Computed values

Q: What does r2SCAN molecular dynamics give for a lattice Al atom given an initial recoil energy in AlN (P6₃mc) (WZ, 4 bonds to N, 192-atom cell, 0 K, knock-on ≈3° off an antibonding direction (away from the bond partner), 67° from head-on with a bonded atom, 72° from c, impact parameter b = 1.3 Å to Al 4.2 Å ahead) (remark: not checked against measurements; from the kinematics of one head-on collision with a free atom)?
A: The minimum Xe ion energy to give the threshold recoil (for any lasting damage) is 50.2 eV and the minimum electron energy to give the threshold recoil (for any lasting damage) is 275 keV.

Task: estimate the r2SCAN molecular dynamics result for a lattice Ge atom given an initial recoil energy in ordered Si₀.₅Ge₀.₅ (F-43m) (primary knock-on atom with 4 bonds to silicon, 0 K simulation cell of 144 atoms, launched roughly 3° off [110] and 33° from head-on toward a bonded neighbor, launch line passing 0.2 Å from the germanium atom 3.9 Å ahead) (remark: not checked against measurements; the damage is inferred, as a replacement chain ran right across the periodic cell; from the kinematics of one head-on collision with a free atom).
Answer: minimum Xe ion energy to give the threshold recoil (for any lasting damage) 28.3 eV and minimum electron energy to give the threshold recoil (for any lasting damage) 557 keV

Q: What does r2SCAN molecular dynamics give for a lattice O atom given an initial recoil energy in MgO (Fm-3m) (T = 0 K, 184 atoms, CN = 6 (Mg), initial velocity along [0.2 -0.44 1], 26° off the PKA→bonded neighbor vector, impact parameter b = 0.8 Å to Mg 4.6 Å ahead) (remark: this method missed its lab check in oxides; from the kinematics of one head-on collision with a free atom)?
A: The minimum Xe ion energy to give the threshold recoil (for any lasting damage) is 106 eV and the minimum electron energy to give the threshold recoil (for any lasting damage) is 242 keV.

Q: What does r2SCAN molecular dynamics give for a recoiling Si atom in Si3N4 (β-Si3N4 structure, bonded to 4 N, 182-atom cell at 0 K, kicked about 3° off [-1010], 55° from pointing at a bonded neighbour, on a line that passes 0.9 Å from the N atom 3.2 Å ahead) (remark: not checked against measurements; from the kinematics of one head-on collision with a free atom)?
A: The minimum Xe ion energy to give the threshold recoil (for any lasting damage) is 122 eV and the minimum electron energy to give the threshold recoil (for any lasting damage) is 579 keV.

Q: What does r2SCAN molecular dynamics give for a recoiling Si atom in Si (Fd-3m) (bonded to 4 Si, 144-atom cell at 0 K, kicked about 3° off [-2-1-1], 59° from pointing at a bonded neighbour, on a line that passes 0.8 Å from the Si atom 4.4 Å ahead) (remark: not checked against measurements; may be too low, as the damage wasn't relaxed; from the kinematics of one head-on collision with a free atom)?
A: The minimum Xe ion energy to give the threshold recoil (for any lasting damage) is 19.6 eV and the minimum electron energy to give the threshold recoil (for any lasting damage) is 129 keV.

Task: estimate the r2SCAN molecular dynamics result for a lattice C atom given an initial recoil energy in CSi (F-43m) (primary knock-on atom with 4 bonds to silicon, 0 K simulation cell of 184 atoms, launched roughly 3° off [110] and 33° from head-on toward a bonded neighbor, launch line passing 0.2 Å from the carbon atom 3.1 Å ahead) (remark: not checked against measurements; from the kinematics of one head-on collision with a free atom).
Answer: minimum Xe ion energy to give the threshold recoil (for any lasting damage) 77.2 eV and minimum electron energy to give the threshold recoil (for any lasting damage) 116 keV